Calculated properties

[DFT-r2SCAN] SrPt2InGe in P4/nmm: electrons per atom (filled shells, Ge 4s) = 1.5, band centre from the Fermi level (filled shells, Ge 4s) = -9.26 eV, electrons per atom (filled shells, Ge 4p) = 3.0, band centre from the Fermi level (filled shells, Ge 4p) = -3.92 eV
[DFT-r2SCAN] La2Au3Zn5 in Ibam, no. 72: electrons per atom (filled shells, La 5d) = 2.5, band centre from the Fermi level (filled shells, La 5d) = -2.43 eV, electrons per atom (filled shells, La 4f) = 0.2, band centre from the Fermi level (filled shells, La 4f) = -1.87 eV, electrons per atom (filled shells, Au 5d) = 9.7, band centre from the Fermi level (filled shells, Au 5d) = -4.98 eV
[DFT-r2SCAN] Ag4Au3Sn in Immm, no. 71: electrons per atom (filled shells, Sn 5p) = 3.0, band centre from the Fermi level (filled shells, Sn 5p) = -3.74 eV
[DFT-r2SCAN] scandium arsenide in P63/mmc, no. 194: electrons per atom (filled shells, Sc 3d) = 1.7, electrons per atom (filled shells, As 4s) = 1.6, band centre from the Fermi level (filled shells, As 4s) = -10.67 eV, electrons per atom (filled shells, As 4p) = 4.1, band centre from the Fermi level (filled shells, As 4p) = -2.61 eV
[DFT-r2SCAN] PdCu6Sn in P-6m2, no. 187: electrons per atom (filled shells, Pd 4d) = 9.5, band centre from the Fermi level (filled shells, Pd 4d) = -2.87 eV, electrons per atom (filled shells, Cu 3d) = 9.8, band centre from the Fermi level (filled shells, Cu 3d) = -3.06 eV, electrons per atom (filled shells, Sn 5s) = 1.5, band centre from the Fermi level (filled shells, Sn 5s) = -8.18 eV
[DFT-r2SCAN] LaAcInN3 in P21/m, no. 11: electrons per atom (filled shells, In 5p) = 1.0, band centre from the valence band top (filled shells, In 5p) = -2.73 eV, electrons per atom (filled shells, Ac 6d) = 1.3, band centre from the valence band top (filled shells, Ac 6d) = -2.36 eV, electrons per atom (filled shells, Ac 5f) = 0.5, band centre from the valence band top (filled shells, Ac 5f) = -2.04 eV
[r²SCAN+U] Fe3O2(BO3) ludwigite in Pbam, no. 55: electrons per atom (filled shells, Fe 3d) = 6.0, band centre from the valence band top (filled shells, Fe 3d) = -4.49 eV, electrons per atom (filled shells, B 2p) = 1.0, band centre from the valence band top (filled shells, B 2p) = -6.35 eV, electrons per atom (filled shells, O 2p) = 5.1, band centre from the valence band top (filled shells, O 2p) = -4.59 eV
[DFT-r2SCAN] FeCr2Te4 in C2/m, no. 12: electrons per atom (filled shells, Te 5p) = 4.5, band centre from the Fermi level (filled shells, Te 5p) = -3.32 eV
[DFT-r2SCAN] Li2LaAlO4 in I-42m, no. 121: electrons per atom (filled shells, O 2p) = 5.1, band centre from the valence band top (filled shells, O 2p) = -1.52 eV
[DFT-r2SCAN] CdP2 in P21/c: electrons per atom (filled shells, Cd 4d) = 10, band centre from the valence band top (filled shells, Cd 4d) = -8.99 eV, electrons per atom (filled shells, P 3p) = 3.8, band centre from the valence band top (filled shells, P 3p) = -3.95 eV
[r²SCAN+U+rVV10] Rb2CuBr4 in P4/mmm, no. 123: electrons per atom (filled shells, Rb 4p) = 6.0, band centre from the valence band top (filled shells, Rb 4p) = -9.46 eV, electrons per atom (filled shells, Cu 3d) = 9.5, band centre from the valence band top (filled shells, Cu 3d) = -3.44 eV, electrons per atom (filled shells, Br 4p) = 5.6, band centre from the valence band top (filled shells, Br 4p) = -1.61 eV
[DFT-r2SCAN] RbCu2VS4 in Ama2, no. 40: electrons per atom (filled shells, Rb 4p) = 6.0, band centre from the valence band top (filled shells, Rb 4p) = -10.91 eV, electrons per atom (filled shells, Cu 3d) = 9.6, band centre from the valence band top (filled shells, Cu 3d) = -2.41 eV, electrons per atom (filled shells, V 3d) = 3.9, band centre from the valence band top (filled shells, V 3d) = -2.96 eV
[r²SCAN+rVV10] Cs2B2S7 in C2/c, no. 15: electrons per atom (filled shells, Cs 5p) = 6.0, band centre from the valence band top (filled shells, Cs 5p) = -7.60 eV, electrons per atom (filled shells, B 2p) = 2.3, electrons per atom (filled shells, S 3p) = 4.4, band centre from the valence band top (filled shells, S 3p) = -2.78 eV
[DFT-r2SCAN] ErNiGe in Pnma, no. 62: electrons per atom (filled shells, Er 5d) = 2.2, band centre from the Fermi level (filled shells, Er 5d) = -2.76 eV, electrons per atom (filled shells, Ni 3d) = 8.8, band centre from the Fermi level (filled shells, Ni 3d) = -1.89 eV, electrons per atom (filled shells, Ge 4s) = 1.3, band centre from the Fermi level (filled shells, Ge 4s) = -9.03 eV
[DFT-r2SCAN] Y2ZrIr4Ga3 in P-4m2, no. 115: electrons per atom (filled shells, Y 4d) = 1.8, band centre from the Fermi level (filled shells, Y 4d) = -2.74 eV, electrons per atom (filled shells, Zr 4d) = 2.9, band centre from the Fermi level (filled shells, Zr 4d) = -2.78 eV, electrons per atom (filled shells, Ir 5d) = 8.1, band centre from the Fermi level (filled shells, Ir 5d) = -2.70 eV
[DFT-r2SCAN] Sc5Cu4Ga in P4/mmm, no. 123: electrons per atom (filled shells, Sc 3d) = 1.9, band centre from the Fermi level (filled shells, Sc 3d) = -1.91 eV, electrons per atom (filled shells, Cu 3d) = 9.7, band centre from the Fermi level (filled shells, Cu 3d) = -3.36 eV, electrons per atom (filled shells, Ga 4s) = 1.2, band centre from the Fermi level (filled shells, Ga 4s) = -6.57 eV